First-principles data

compound & case & theory & remark & electron barrier (interface that the polarization points away from) [eV] & electron barrier (interface that the polarization points toward) [eV] & hole barrier (interface that the polarization points away from) [eV] & hole barrier (interface that the polarization points toward) [eV] \\
\hline
MFM capacitor at V = 0 (film: Pca21 Hf0.5Zr0.5O2 (001), both electrodes: RuO2 (100) with O termination) & 8 cation planes thick, ordered alloy, rutile RuO2 strained to fit the film, abrupt single-domain model, polarization counted from cubic fluorite, with 1/2 O added and 1/2 H added for each outermost cation at its top interface, polarized away from the top interface & LDA on r²SCAN+rVV10 geometries & the same calculation in HSE06 missed its lab check; sensitive to spin; the film became distorted at an interface & 3.29 & 1.78 & 0.70 & 2.21 \\
shorted capacitor of polar (Pca21) Hf0.5Zr0.5O2 (001) on Ti-ended TiN(111) and under Au(111) & 8 cation planes thick, ordered alloy, rock-salt TiN and fcc Au strained to fit the film, abrupt single-domain model, polarization counted from cubic fluorite, polarized away from the top interface & TASK on r²SCAN+rVV10 geometries & the same calculation in HSE06 missed its lab check; the film became distorted at an interface & 2.71 & 0.56 & 2.65 & 4.79 \\
polar o-Hf0.5Zr0.5O2(001) (space group Pca2_1) between TaC(001) electrodes in short circuit & 8-cation-layer ordered-alloy film, NaCl-type TaC coherently strained to it, single domain, atomically abrupt interfaces, cubic fluorite as the polarization reference & r²SCAN+rVV10 & the same calculation in HSE06 missed its lab check; the electrode is strained by up to 5.3% & 2.84 & 1.29 & 1.79 & 3.33 \\
T-phase (P4mm) PbTiO3 (001) layer between two grounded Au (001) contacts & 16 cation layers, TiO2-terminated bottom and PbO-terminated top, fcc Au strained to match the film, abrupt interfaces, single domain, polarization up after spontaneous reversal from down & r²SCAN+rVV10 & the same calculation in HSE06 missed its lab check; the electrode is strained by up to 5.7% & 1.19 & 0.46 & 0.80 & 1.54 \\
T-phase (P4mm) PbZr0.5Ti0.5O3 (001) layer between two grounded Au (001) contacts & 16 cation planes thick, ending in (Zr,Ti)O2 below and PbO above, ordered alloy, fcc Au strained to fit the film, abrupt single-domain model, polarized toward the top interface & PBEsol with a finer k-mesh on r²SCAN+rVV10 geometries & the same calculation in HSE06 missed its lab check; sensitive to the k-mesh & 1.58 & 0.66 & 0.83 & 1.75 \\
short-circuited Pt(111)/wurtzite Al0.67Sc0.33N(0001)/Pt(111) capacitor & 8 cation planes thick, ordered alloy with zigzag chains of the rarer cation, fcc Pt strained to fit the film, abrupt single-domain model, with 1 N removed and 1 O added for each outermost cation at its top interface, polarized away from the top interface & spin-polarized r²SCAN+rVV10 on geometries relaxed without spin & the same calculation in HSE06 missed its lab check & 1.78 & 2.18 & 1.61 & 1.20 \\
a shorted capacitor of polar (Pca21) HfO2 (001) between Mo(110) electrodes & 8 cation planes thick, bcc Mo strained to fit the film, abrupt single-domain model, polarization counted from cubic fluorite, with 1/2 O removed for each outermost cation at its top interface, polarized away from the top interface & RPBE on r²SCAN+rVV10 geometries & the same calculation in HSE06 missed its lab check & 1.57 & 2.32 & 3.03 & 2.27 \\
a shorted capacitor of polar (Pca21) Hf0.5Zr0.5O2 (001) on Ti-ended TiN(111) and under Mo(110) & 8 cation planes thick, ordered alloy, rock-salt TiN and bcc Mo strained to fit the film, abrupt single-domain model, polarization counted from cubic fluorite, polarized toward the top interface & LDA on r²SCAN+rVV10 geometries & the same calculation in HSE06 missed its lab check & 0.80 & 1.35 & 3.20 & 2.65 \\